| Crystal | Space group | Case | Functional | Remark | Result |
|---|---|---|---|---|---|
| monoclinic HfO$_{2}$ | - | pair made of scandium substituting for hafnium and silicon substituting for hafnium, charge 0, spin 1/2, about C1 symmetry, nucleus: O with 1 Si at 1.73 Å and 1 Hf at 2.21 Å, with the most spin | DFT-HSE06 | a lower, rearranged state exists | isotropic ¹⁷O hyperfine constant A$_{iso}$ -68.5 MHz; A$_{dip}$(¹⁷O) (A∥ = A$_{iso}$ + 2A_dip) -84.7 MHz; e²qQ/h for ¹⁷O 8.43 MHz; electric field gradient asymmetry parameter 0.67; atomic spin population (Voronoi partitioning) 0.518 electrons; site-projected net spin of s character (PAW sphere) 0.012 electrons |
| alpha-Al$_{2}$O$_{3}$ | - | technetium substituting for aluminum, charge -1, spin 1/2, about C3 symmetry, nucleus: O with 4 Al at 1.83 to 2.01 Å, 4.4 Å from the atom with the most spin, mean of 3 alike | DFT-HSE06 | - | isotropic ¹⁷O hyperfine constant A$_{iso}$ -1.45 MHz; A$_{dip}$(¹⁷O) (A∥ = A$_{iso}$ + 2A_dip) -0.28 MHz; e²qQ/h for ¹⁷O 2.17 MHz; electric field gradient asymmetry parameter 0.20; atomic spin population (Voronoi partitioning) 0.001 electrons; site-projected net spin of p character (PAW sphere) 0.001 electrons |
| hexagonal GeO$_{2}$ | - | pair made of yttrium substituting for germanium and an oxygen vacancy, charge 0, spin 1/2, about C1 symmetry, nucleus: O with 2 Ge at 1.79 to 1.82 Å and 1 Y at 2.62 Å, part of the defect, 1.82 Å from the atom with the most spin | PBEsol on HSE06 geometries | this charge is never the stable one | isotropic ¹⁷O hyperfine constant A$_{iso}$ -53.8 MHz; A$_{dip}$(¹⁷O) (A∥ = A$_{iso}$ + 2A_dip) -20.0 MHz; e²qQ/h for ¹⁷O 6.68 MHz; atomic spin population (Voronoi partitioning) 0.127 electrons |
| β-Ga$_{2}$O$_{3}$ | - | pair made of fluorine substituting for oxygen and titanium substituting for gallium, charge +1, spin 1/2, on the O site with 3 Ga at a mean 1.91 Å and the Ga site with 6 O at a mean 2.00 Å, about C1 symmetry, nucleus: O with 2 Ga at 1.83 to 1.93 Å and 1 Ti at 1.99 Å, 1.99 Å from the atom with the most spin | DFT-HSE06 | - | isotropic ¹⁷O hyperfine constant A$_{iso}$ 5.09 MHz; A$_{dip}$(¹⁷O) (A∥ = A$_{iso}$ + 2A_dip) -2.48 MHz; e²qQ/h for ¹⁷O -3.91 MHz; electric field gradient asymmetry parameter 0.85; atomic spin population (Voronoi partitioning) 0.020 electrons; site-projected net spin of s character (PAW sphere) -0.001 electrons |
| m-ZrO$_{2}$ | - | pair made of chlorine substituting for oxygen and fluorine substituting for oxygen, charge -1, spin 1/2, on the O site with 3 Zr at a mean 2.09 Å and the O site with 3 Zr at a mean 2.09 Å, about C1 symmetry, nucleus: O with 4 Zr at 2.15 to 2.26 Å, 3.81 Å from the atom with the most spin | PBEsol on HSE06 geometries | this charge is never the stable one | isotropic ¹⁷O hyperfine constant A$_{iso}$ 0.30 MHz; A$_{dip}$(¹⁷O) (A∥ = A$_{iso}$ + 2A_dip) -3.23 MHz; e²qQ/h for ¹⁷O -0.48 MHz; atomic spin population (Voronoi partitioning) 0.035 electrons |
| ZrSiO$_{4}$ | I4$_{1}$/amd | hydrogen interstitial, charge 0, spin 1/2, about C1 symmetry, nucleus: O with 1 Si at 1.61 Å and 2 Zr at 2.19 Å, 2.19 Å from the atom with the most spin | r²SCAN on HSE06 geometries | this charge is never the stable one; in a test radical the isotropic part was over 25% off the all-electron value | isotropic ¹⁷O hyperfine constant A$_{iso}$ 1.09 MHz; A$_{dip}$(¹⁷O) (A∥ = A$_{iso}$ + 2A_dip) -1.47 MHz |
| hexagonal La2O3 | P-3m1 | Y on La's site, charge +1, spin 1/2, about C1 symmetry, nucleus: O with 1 Y at 2.26 Å and 3 La at 2.38 to 2.49 Å, 3.01 Å from the atom with the most spin | r²SCAN on HSE06 geometries | in a test radical the isotropic part was over 25% off the all-electron value | isotropic ¹⁷O hyperfine constant A$_{iso}$ -6.94 MHz; A$_{dip}$(¹⁷O) (A∥ = A$_{iso}$ + 2A_dip) -8.57 MHz |
| rutile TiO$_{2}$ | - | rhodium substituting for titanium, charge +1, spin 1, about Cs symmetry, nucleus: O with 2 Ti at 1.95 to 1.96 Å and 1 Rh at 1.99 Å, 1.99 Å from the atom with the most spin | DFT-HSE06 | - | isotropic ¹⁷O hyperfine constant A$_{iso}$ 0.49 MHz; A$_{dip}$(¹⁷O) (A∥ = A$_{iso}$ + 2A_dip) -3.00 MHz; e²qQ/h for ¹⁷O -4.33 MHz; electric field gradient asymmetry parameter 0.42; atomic spin population (Voronoi partitioning) 0.060 electrons; site-projected net spin of p character (PAW sphere) 0.044 electrons |